DFT results

the aqueous cleavage of the Si-O bond of SiF3-OAl(OH)3⁻ (a cluster model of a silicate of Al) by water, 3 further explicit waters, in pure water, associative path
functional: LC-ωPBE-D3(BJ)/SMD//B3LYP-D4
remark: this method missed its lab check; includes the metal's uptake of water; the metal may hold too few waters; forms with a further bridge, which can be much lower, were left out
Gibbs energy of the reactant complex relative to the separated reactants (25 °C): 7.2 kJ/mol
Gibbs energy of the first transition state relative to the separated reactants (Si-O forms, 25 °C): 24.4 kJ/mol
Gibbs energy of the first intermediate relative to the separated reactants (adduct, 25 °C): 13.2 kJ/mol
Gibbs energy of the second transition state relative to the separated reactants (H transfer, 25 °C): 26.8 kJ/mol
Gibbs energy of the second intermediate relative to the separated reactants (adduct, 25 °C): 6.4 kJ/mol
Gibbs energy of the third transition state relative to the separated reactants (H transfer, 25 °C): 14.0 kJ/mol

cleavage of the Ge–Si bond by HF in water for the Ge(SiH3)(OH)2-SiH3 cluster model of SiGe, 1 further explicit water, etchant at 1 mol/L, direct path with no adduct
functional: LC-ωPBE-D3(BJ)/SMD//B3LYP-D4
remark: this method missed its lab check
Gibbs energy of the reactant complex relative to the separated reactants (25 °C): 18.8 kJ/mol
Gibbs energy of the transition state relative to the separated reactants (Ge-F forms, Ge-Si breaks and H transfer, 25 °C): 198.7 kJ/mol
Gibbs energy of the product complex relative to the separated reactants (25 °C): -18.8 kJ/mol

the aqueous cleavage of the Si-N bond of Si(CH2SiH3)(OH)2-NHSiH3 (a cluster model of SiCN) by HF2⁻ with NH4⁺, 3 further explicit waters, etchant at 1 mol/L, its parts already together, associative path
functional: PBE0-D3(BJ)/SMD//B3LYP-D4
remark: this method missed its lab check
Gibbs energy of the reactant complex relative to the separated reactants (25 °C): 7.3 kJ/mol
Gibbs energy of the first transition state relative to the separated reactants (Si-F forms, 25 °C): 62.3 kJ/mol
Gibbs energy of the intermediate relative to the separated reactants (adduct, 25 °C): 10.5 kJ/mol
Gibbs energy of the second transition state relative to the separated reactants (Si-N breaks, 25 °C): 15.4 kJ/mol
Gibbs energy of the product complex relative to the separated reactants (25 °C): -29.2 kJ/mol

cleavage of the Si–O bond by H3PO4 in water for the Si(OH)3-OSi(OH)3 cluster model of SiO2, 4 extra explicit H2O, [etchant] = 1 M, associative pathway
functional: PBE0-D3(BJ)/SMD//B3LYP-D4
remark: this method missed its lab check
Gibbs energy of the reactant complex relative to the separated reactants (25 °C): -1.6 kJ/mol
Gibbs energy of the first transition state relative to the separated reactants (Si-O forms and H transfer, 25 °C): 54.5 kJ/mol
Gibbs energy of the intermediate relative to the separated reactants (adduct, 25 °C): 29.8 kJ/mol
Gibbs energy of the second transition state relative to the separated reactants (Si-O breaks and 4 H transfers, 25 °C): 63.1 kJ/mol
Gibbs energy of the product complex relative to the separated reactants (25 °C): 3.5 kJ/mol

H-rich nitride or polysilazane cluster SiH(NH2)2-H: Si-H bond cleavage by aqueous HF2⁻, 3 extra explicit H2O, [etchant] = 1 M, associative pathway
functional: PBE0-D3(BJ)/SMD//B3LYP-D4
remark: this method missed its lab check
Gibbs energy of the reactant complex relative to the separated reactants (25 °C): 24.6 kJ/mol
Gibbs energy of the first transition state relative to the separated reactants (Si-F forms, 25 °C): 35.2 kJ/mol
Gibbs energy of the first intermediate relative to the separated reactants (adduct, 25 °C): -23.7 kJ/mol
Gibbs energy of the second transition state relative to the separated reactants (Si-O forms and 2 H transfers, 25 °C): 34.4 kJ/mol
Gibbs energy of the second intermediate relative to the separated reactants (adduct, 25 °C): -39.6 kJ/mol
Gibbs energy of the third transition state relative to the separated reactants (Si-H breaks, 25 °C): 44.9 kJ/mol

Si–N bond-breaking reaction of Si(OH)F2-NHSiH3 (a cluster representing silicon nitride) with HF and HCl in water, 3 additional explicit water molecules, 1 M preassociated etchant, associative pathway
functional: ωB97M-V/SMD//B3LYP-D4
remark: this method missed its lab check
Gibbs energy of the reactant complex relative to the separated reactants (25 °C): 20.1 kJ/mol
Gibbs energy of the first transition state relative to the separated reactants (Si-F forms and H transfer, 25 °C): 39.6 kJ/mol
Gibbs energy of the intermediate relative to the separated reactants (adduct, 25 °C): -24.6 kJ/mol
Gibbs energy of the product complex relative to the separated reactants (25 °C): -53.6 kJ/mol

Si-O bond breaking by H2O in the water-solvated SiF3-OSi(OH)3 cluster model of SiO2, etchant at 1 mol/L, no additional explicit waters, associative path
functional: LC-ωPBE-D3(BJ)/SMD//B3LYP-D4
remark: this method missed its lab check
Gibbs energy of the reactant complex relative to the separated reactants (25 °C): 7.2 kJ/mol
Gibbs energy of the first transition state relative to the separated reactants (Si-O forms, 25 °C): 26.1 kJ/mol
Gibbs energy of the first intermediate relative to the separated reactants (adduct, 25 °C): 20.0 kJ/mol
Gibbs energy of the second transition state relative to the separated reactants (H transfer, 25 °C): 112.6 kJ/mol
Gibbs energy of the second intermediate relative to the separated reactants (adduct, 25 °C): 40.6 kJ/mol
Gibbs energy of the third transition state relative to the separated reactants (Si-O breaks, 25 °C): 43.6 kJ/mol

the aqueous cleavage of the Nb-N bond of NbO(OH)2-NHNbO(OH)2 (a cluster model of the oxidised surface of a nitride of Nb) by F⁻, 3 further explicit waters, etchant at 1 mol/L, a path on which the metal first binds the new group
functional: LC-ωPBE-D3(BJ)/SMD//B3LYP-D4
remark: this method missed its lab check; includes the metal's uptake of water; the metal may hold too few waters; forms with a further bridge, which can be much lower, were left out
Gibbs energy of the reactant complex relative to the separated reactants (25 °C): -76.1 kJ/mol
Gibbs energy of the first transition state relative to the separated reactants (Nb-F forms, 25 °C): -55.3 kJ/mol
Gibbs energy of the second transition state relative to the separated reactants (Nb-N breaks, 25 °C): -66.6 kJ/mol
Gibbs energy of the product complex relative to the separated reactants (25 °C): -144.8 kJ/mol